Calculated properties

Sc₆Sn₂Si (101̄0) surface (P6̄2m, #189), 6.6 Å thick by hybrid DFT (HSE06) (remark: doubtful: it includes the strain energy of another functional's geometry) => surface energy σ 1.38 J/m2